Calculated properties

According to PBEsol, tetragonal Sr₂SeH₂ [#139] has a m_e* of 0.40 m_0.